DFT-r2SCAN gives Ti2Ag [I4/mmm] (-1.5% uniaxial strain along [001], other dimensions held) a wavenumber of the lowest-lying optical phonon at the Brillouin zone centre (negative if imaginary) of 135.7 cm^-1.

DFT-PBEsol predicts that tetragonal YZrIr₂Al [I4̄m2] (-1.2% strain applied along the [001] axis) has a wavenumber of the lowest-lying optical phonon at the Brillouin zone centre (negative if imaginary) of 87.36 cm^-1.

MACE-MPA-0 (machine-learned potential) predicts that monoclinic Nb₄CuAgAl₆ [C2/m] has a wavenumber of the lowest-lying optical phonon at the Brillouin zone centre (negative if imaginary) of 77.09 cm^-1.

HSE06+D3(BJ) predicts that monoclinic In₂Ga₂SSe₃ [Pm] ((001)-plane biaxial strain: -3%) has a wavenumber of the lowest-lying optical phonon at the Brillouin zone centre (negative if imaginary) of 49.02 cm^-1.

DFT-r2SCAN gives Hf2SiC [P63/mmc] a wavenumber of the lowest-lying optical phonon at the Brillouin zone centre (negative if imaginary) of 64.47 cm^-1.

DFT-PBEsol predicts that orthorhombic PbCu₂O₃ [Cmmm] has a wavenumber of the lowest-lying optical phonon at the Brillouin zone centre (negative if imaginary) of -120.0 cm^-1.

DFT-PBEsol gives cubic NiSb₂ [Fm3̄m] a wavenumber of the lowest-lying optical phonon at the Brillouin zone centre (negative if imaginary) of 127.0 cm^-1.

DFT-HSE06 predicts that hexagonal Au₃InSb [P6̄m2] has a wavenumber of the lowest-lying optical phonon at the Brillouin zone centre (negative if imaginary) of -43.98 cm^-1.

DFT-r2SCAN predicts that YZrAs2 [R-3m] (on the lattice of YZrP2) has a wavenumber of the lowest-lying optical phonon at the Brillouin zone centre (negative if imaginary) of 160.3 cm^-1.

SevenNet-0 (machine-learned potential) predicts that tetragonal Ti₂SiGeO₈ [I4̄m2] has a wavenumber of the lowest-lying optical phonon at the Brillouin zone centre (negative if imaginary) of 83.18 cm^-1.

DFT-r2SCAN gives trigonal CsZnBiF₆ [P312] a wavenumber of the lowest-lying optical phonon at the Brillouin zone centre (negative if imaginary) of -57.53 cm^-1, a relative permittivity εr (electronic contribution, averaged over directions) of 2.208, a n_avg (long-wavelength limit, mean over directions) of 1.486 and an optical birefringence (extraordinary minus ordinary) of -0.081.

DFT-PBEsol gives rhombohedral MgIn₂HfO₆ [R3] (-4.5% strain applied along the [112̄0] axis) a wavenumber of the lowest-lying optical phonon at the Brillouin zone centre (negative if imaginary) of 116.5 cm^-1.